DFT results

Formula & Space group & Method & Result \\
\hline
Ba$_2$In$_3$Ge & Cm & r²SCAN & mean Bader effective charge Q$_B$ of Ba 1.18 e; mean Bader effective charge Q$_B$ of In -0.45 e; mean Bader effective charge Q$_B$ of Ge -1.02 e \\
SrNiC2 & Amm2 & r²SCAN & dE_g/dP 1.8 meV/GPa; calculated change in band gap per unit volumetric strain -0.19 eV; calculated direct-gap volume deformation potential a$_V$ 0.63 eV; B 103 GPa \\